HSE06 run on monoclinic Ag4 Al1 Ga2 In1 S8 [C2/m] finished: computed electronic band gap = 1.84 eV
r2SCAN run on tetragonal Cr4 Fe5 [I4/mmm], (110) surface plane, film thickness 11.8 Å finished: E_vac − E_F = 4.98 eV
r2SCAN run on tetragonal Se4 Sn1 Tl2 Zn1 [I-42m], Bi dopant on a Zn site, 1 of 4 replaced finished: energy of substitution = 2.08 eV
TM run on IrB2 [Pmmn], (100) surface, 7.8 Å film finished: density of electronic states g(E) within roughly 0.2 eV on either side of the Fermi level = 0.247 states/eV per atom
optPBE-vdW run on B2 GdCu, (110) surface plane, film thickness 9.7 Å (remark: doubtful: it includes the strain energy of another functional's geometry) finished: surface energy γ = 1.03 J/m2
r²SCAN+D3(BJ)-ATM run on trigonal Li1 Lu1 Te2 [P-3m1], (11-20) surface plane, film thickness 8.4 Å finished: ionization energy = 5.56 eV
PBEsol run on hexagonal Mo1 Si1 V1 [P-62m] finished: density of electronic states g(E) within roughly 0.2 eV on either side of the Fermi level = 0.535 states/eV per atom, VRH shear modulus G = 103.8 GPa, modulus of elasticity (Hill average) = 270.9 GPa, C11 = 359.5 GPa, C12 = 167.4 GPa, C13 = 178.5 GPa
PBEsol run on orthorhombic ordered MgTe0.75S0.25 [Amm2] (remark: doubtful: the cell and its end members may not have kept one structure) finished: formation energy referenced to the P42/mnm phases of MgTe and MgS = 31.81 meV per atom